Simulation summary

With rev-vdW-DF2, we obtain for Va_Te (q = 0) in trigonal Hf₃S₄Te₂ in #164 (36-atom host supercell) a density of states N(E) averaged over approximately E_F ± 0.4 eV of 0.291 states/eV per atom.